DFT results

CaYbSi (F-43m), (110) surface by r2SCAN+rVV10 -> surface energy per unit area 0.96 J/m2
Hg2GeSe4 (Fddd, orthorhombic), (110) surface plane by r2SCAN+rVV10 (remark: perhaps lowered by a distortion) -> surface energy per unit area 0.24 J/m2
Cs2HfGe3O9 (P2_12_12_1, orthorhombic), (010) surface plane by DFT-r2SCAN -> surface energy per unit area 0.61 J/m2
AcHO (F-43m, cubic), (111) surface plane by DFT-r2SCAN (remark: may be polar) -> surface energy per unit area 0.93 J/m2
Li5SiSb4 (P4/m, tetragonal), (120) surface plane by DFT-r2SCAN -> surface energy per unit area 0.35 J/m2
NaLaFe6Pt2Sb24 (R-3, rhombohedral), (10-11) surface plane, no spin by DFT-r2SCAN -> surface energy per unit area 0.90 J/m2
tungsten monoboride (WB) (P-6m2, hexagonal), (21-31) surface plane by DFT-r2SCAN -> surface energy per unit area 1.41 J/m2
CdIn2SiP4 (I-42m), (110) surface by DFT-r2SCAN -> surface energy per unit area 0.77 J/m2